Computed values

LiLaTi2O6 (I-42m) by BLYP (remark: doubtful) → mean electron mass 0.76 electron masses
LaYAl2O6 (R32), [0001] axis strained by -2.4%, remaining dimensions unchanged by MACE-MPA-0+D3(BJ) (machine-learned potential) → energy relative to the unstrained cell 7.705 meV/atom, uniaxial stress, positive in tension -9.984 GPa
HfMn4Al8 (I4/mmm), +0.75% shear strain between [110] and [001] by DFT (PBE) → mean distance to the nearest neighbour 2.548 Å, shortest distance from Al to its first shell of neighbours 2.501 Å, longest distance from Al to its first shell of neighbours 3.154 Å
NbCo2Al (P4/mmm) by DFT-LDA → density of states within about 0.2 eV of the Fermi level 0.757 states/eV per atom, mean Fermi velocity 3.730 10⁵ m/s
CoNiSi4 (R-3m), -2.4% uniaxial strain parallel to [0001] by PET-MAD-S 1.6 (machine-learned potential) → volume 12 Å³ per atom
ScInN2 (C2/m), +2.4% uniaxial strain along [001] by DFT (PBE) → energy relative to the unstrained cell 5.139 meV/atom, uniaxial stress, positive in tension 5.593 GPa
Co2HfSi2 (I4/mmm), -4.5% biaxial strain in the (001) plane by DFT (PBE) → computed band gap 0.0 eV
RuPb2TaO6 (Fm-3m) by SevenNet-l3i5 (machine-learned potential) (remark: without LO-TO splitting) → top optical phonon 824 cm⁻¹